Calculated properties

## Ni(CH$_{3}$NC(CH$_{3}$)NCH$_{2}$)(ads) on Ni$_{2}$Al$_{3}$(10$\bar{1}$1) with outermost Al layer
rev-vdW-DF2 results
minimum bond length from adsorbed-species nickel to surface aluminum: 2.33 Å
minimum bond length from adsorbed-species carbon to surface aluminum: 2.08 Å
minimum bond length from adsorbed-species nitrogen to surface aluminum: 1.97 Å
max. C-N bond length (adsorbate): 1.47 Å
r(C–C) within the adsorbate: 1.51 Å
d(Ni–N) in the adsorbate: 2.14 Å

## Ni(Me-amd)2 adsorbed on Al/Ni-terminated NiAl(110) precovered with 1.8 CH3CH(CH2)CH3 per nm², 1.64 nm² cell, Me-amd: N,N'-dimethylacetamidinate
rev-vdW-DF2 results
minimum bond length from adsorbed-species nickel to surface aluminum: 2.33 Å
shortest bond between an Ni atom of the adsorbate and an Ni atom of the surface: 2.35 Å
minimum bond length from adsorbed-species nitrogen to surface aluminum: 1.95 Å
max. C-N bond length (adsorbate): 1.48 Å
r(C–C) within the adsorbate: 1.51 Å
max. Ni-N bond length (adsorbate): 2.23 Å